Calculated properties

crystal & symmetry & system & functional & remark & result \\
\hline
HfMoC & P31m, trigonal & point defect Si$_\text{C}$ (site 1 of 2), site fraction 1/9 & PBE & doubtful: it includes the strain energy of another functional's geometry & substitution energy 2.5 eV \\
V$_2$AlO$_4$ & I4$_1$/amd, tetragonal & point defect Fe$_\text{V}$, site fraction 1/8 & PBE & - & lattice constant a 5.849 Å; lattice constant c 8.310 Å; mean distance from the doped site to its 6 nearest neighbours 2.123 Å; change in volume per atom 0.132 % \\
CoAgAl & P3m1 & - & MACE-MPA-0 (machine-learned potential) & - & volume 14 Å³ per atom \\
ordered NbAs$_{0.5}$P$_{0.5}$ & Imm2, orthorhombic & point defect As$_\text{Nb}^{×}$ (next to 2 As and 4 P), 36-atom supercell, referenced to the pure elements & PBEsol & - & formation energy 3.8 eV \\
(11-20)-oriented Ge$_5$Sn surface & P3m1, trigonal & slab thickness 8.2 Å, H-passivated & PBEsol & - & distance between the film's outermost nuclei other than H 6.445 Å; shortest distance between two atoms other than H 2.440 Å \\
ordered Al$_{0.25}$Ga$_{0.75}$F$_3$ & Im-3m, cubic & - & PBEsol & - & volume 13 Å³ per atom \\
TaNbO$_5$ & P1, triclinic & - & r2SCAN & - & density 6.536 g/cm³; mean distance to the nearest neighbour 1.923 Å; lattice constant a 7.021 Å; lattice constant b 7.149 Å; lattice constant c 7.232 Å; mean distance from Ta to its 5 nearest neighbours 1.971 Å \\
antifluorite diberyllium boride & - & point defect v$_\text{Be}^{×}$, beryllium-rich, 48 atoms/cell & PBE & doubtful & formation energy 2.8 eV \\
(100)-oriented AuSn$_2$Sb$_2$ surface & Aea2, orthorhombic & 6.6 Å thin film & PBE & - & work function 4.1 eV \\
Si$_5$C & I-4m2, tetragonal & point defect B$_\text{C}$, site fraction 1/5 & r2SCAN & doubtful & density of states within about 0.4 eV of the Fermi level 0.131 states/eV per atom \\
Co3Ni5Ge5Si3 & Pm & - & SevenNet-0 (machine-learned potential) & - & formation energy -0.4 eV per atom \\
molybdenite (molybdenum disulphide) & P6$_3$/mmc, hexagonal & point defect v$_\text{Mo}^{×}$, (0001)-oriented, in-plane biaxial strain of +2%, supercell size 24 atoms & PW91 & doubtful: the moment doesn't fit the electron count, so bands are partly filled on this k-mesh & net spin moment of the cell 1.812 μB; largest spin moment on one atom 0.240 μB \\
gallium bismuthide (GaBi) & - & (110)-oriented film, ca. 11 Å thick, outermost bismuth exchanged for arsenic & r2SCAN & - & work function 4.6 eV \\
Sc$_2$YInO$_6$ & R3, rhombohedral & point defect In$_\text{i}^{×}$, calculated in a cell of 40 atoms & PBEsol & - & net spin moment of the cell 1 μB; largest spin moment on one atom 0.073 μB \\
Sn$_2$GeTe$_6$ & - & atomically thin sheet & PBEsol & - & density of states within about 0.4 eV of the Fermi level 0.551 states/eV per atom \\
(0001)-oriented phenacite-type germanium(IV) nitride surface & - & 4.6 Å thin film & PBEsol & - & ionization energy 6.1 eV \\